Crystal	Space group	Case	Method	Result
YSc4GaN6	P3m1	constrained to the YSc4InN6 lattice	HSE06	elastic constant C33 394.6 GPa; elastic constant C44 85.08 GPa; Poisson's ratio (Hill average) 0.271; longitudinal speed of sound in a polycrystal 7.808 km/s; transverse speed of sound in a polycrystal 4.375 km/s; elastic Debye temperature 632.9 K
C4Cl3CoO4Ge	R3	on the lattice of C4Cl3CoO4Si	r²SCAN+D3(BJ)	elastic constant C33 28.75 GPa; elastic constant C44 5.33 GPa; Poisson's ratio (Hill average) 0.314
GeBr2	P-3m1	-	BEEF-vdW	elastic constant C33 16.50 GPa; elastic constant C44 3.54 GPa; Poisson's ratio (Hill average) 0.285
SrCd4Ge3	P4/mmm	-	PBEsol	elastic constant C33 73.63 GPa; elastic constant C44 27.58 GPa; Poisson's ratio (Hill average) 0.358; longitudinal speed of sound in a polycrystal 3.385 km/s; transverse speed of sound in a polycrystal 1.592 km/s; elastic Debye temperature 187.4 K